Calculated properties

## orthorhombic AuCu2Sc3Si3 (Amm2)
r2SCAN meta-GGA results
remark: doubtful: it includes the strain energy of another functional's geometry
energy of mixing from ScCuSi and ScAuSi in the P31m structure: -6.163 meV/atom